DFT results

- PbSnAu2Cu2O4 (C2): SevenNet-l3i5 (machine-learned potential) K0 37 GPa
- BaPdNiSi (R3m): MACE-MPA-0 (machine-learned potential) K0 65 GPa
- ZnIn5 (Cmmm): MACE-MPA-0 (machine-learned potential) (remark: doubtful: it relaxed to a cell whose proportions differ from the given one's by over 8%) K0 35 GPa
- BaBe2As2 (I4/mmm): GGA-PBEsol K0 64 GPa
- Sn4NiCo (P4/mmm): GGA-PBEsol K0 102 GPa
- Hf3MgAs4 (Pm-3m): MACE-MPA-0 (machine-learned potential) K0 109 GPa
- PdMg5 (P4/mmm): MACE-MPA-0 (machine-learned potential) K0 45 GPa
- CdMgSi2Sb2P2 (C2): PET-OMat-S (machine-learned potential) K0 53 GPa
- ordered HgS0.8Te0.2 (I-4m2): GGA-PBEsol K0 56 GPa
- AlSc2BiN4 (Pmmm): GGA-PBEsol K0 184 GPa
- ordered InTe0.5S0.5 (Pmn2_1): GGA-PBEsol K0 29 GPa
- SrCaMgS3 (C2/c): GGA-PBEsol K0 61 GPa
- MoTa2ZrSi2 (Cm): MACE-MPA-0 (machine-learned potential) K0 211 GPa
- AlCuPd2 (Cmmm): PET-OMat-S (machine-learned potential) K0 154 GPa
- VTaMo2C2 (Cm): PET-OMat-S (machine-learned potential) K0 226 GPa
- BaSr2Ca2Mg (I-4m2): GGA-PBEsol K0 15 GPa